First-principles data

With r2SCAN+rVV10, we obtain for P42/nmc Sr:ZrO₂ (6.25% Sr on the cation sublattice, 3.12% compensating V_O on the O sublattice, dopants filling adjacent (010) cation planes in sequence, indexed in the polar-phase cell) (fully relaxed Zr₃₀Sr₂O₆₂ supercell) an average effective coordination number of Sr of 7.4, a d_mean(Sr), bond length of 2.487 Å, an average effective coordination number of Zr of 6.7, a d_mean(Zr), bond length of 2.153 Å, an average effective coordination number of O of 3.4 and a d_mean(O), bond length of 2.160 Å.